With HSE, we obtain for a neutral Ta-on-Cu antisite defect (TaCu) in TaPt₉Cu₂ [P4/mmm, #123] (24-atom cell, from the pure elements) (remark: doubtful: it includes the strain energy of another functional's geometry) a formation energy of -3.46 eV. Calculations on a neutral Sn-site vacancy (VSn) (site 2 of 3) in ZrSn₃S₇Se [P3m1, #156] (36-atom cell, from the pure elements) with HSE06+D3(BJ) (remark: doubtful: it includes the strain energy of another functional's geometry) yield a formation energy of 6.40 eV. Calculations on a neutral N vacancy (next to 3 Hf and 3 Ti) in Ti5Hf2C2N5 [P-1] (28-atom cell, from the pure elements) with GGA-PBEsol yield a formation energy of 3.01 eV. With r²SCAN, we obtain for Ti substituting for Sc in ScInGaN3 [P-3m1] (1 in 8) a substitution energy of 1.53 eV.